DFT (r2SCAN) run on tetragonal Hg2SnSe4 (I-4, No. 82) finished: electronic contribution to the dielectric constant from r2SCAN = 9.52
DFT (r2SCAN) run on SrCa3Sb4S8F4 (P1) finished: electronic contribution to the dielectric constant from r2SCAN = 7.15
DFT (r2SCAN) run on monoclinic TeSeO4 (Cc, No. 9) finished: electronic contribution to the dielectric constant from r2SCAN = 4.46
DFT (r2SCAN) run on tetragonal ZnGa2GeN4 (I-42m, No. 121) finished: electronic contribution to the dielectric constant from r2SCAN = 5.56
DFT (r2SCAN) run on CsRbHfO3 (C2/c) finished: electronic contribution to the dielectric constant from r2SCAN = 3.03
DFT (r2SCAN) run on SiC (Pbam) finished: electronic contribution to the dielectric constant from r2SCAN = 6.54 [measured: SiC (phase not stated): electronic permittivity 6.7 (table mostly at 300 K)]
DFT (r2SCAN) run on tetragonal NaZnAsS4 (I-4, No. 82) finished: electronic contribution to the dielectric constant from r2SCAN = 4.53
DFT (r2SCAN) run on K2MoO2F4 (Cm) finished: electronic contribution to the dielectric constant from r2SCAN = 2.49
DFT (r2SCAN) run on tetragonal LuScH2O2 (P-4m2, No. 115) finished: electronic contribution to the dielectric constant from r2SCAN = 4.98
DFT (r2SCAN) run on orthorhombic BaAu2SnTe4 (I222, No. 23) finished: electronic contribution to the dielectric constant from r2SCAN = 8.83
DFT (r2SCAN) run on tetragonal ordered ZnSe0.5S0.5 (P-4m2, No. 115) finished: electronic contribution to the dielectric constant from r2SCAN = 5.91
DFT (r2SCAN) run on rhombohedral (NH4)6Zn6RhF21 (R-3, No. 148) finished: electronic contribution to the dielectric constant from r2SCAN = 2.53
DFT (r2SCAN) run on AlSi2C4P (I-42m) finished: electronic contribution to the dielectric constant from r2SCAN = 6.77
DFT (r2SCAN) run on tetragonal LiAlSi2As4 (I-4, No. 82) finished: electronic contribution to the dielectric constant from r2SCAN = 9.40
DFT (r2SCAN) run on hexagonal Ga3Mo2Se7 (P-6, No. 174) finished: electronic contribution to the dielectric constant from r2SCAN = 8.93
DFT (r2SCAN) run on orthorhombic cesium phosphate (Cs3PO4) (Pnma, No. 62) finished: electronic contribution to the dielectric constant from r2SCAN = 2.74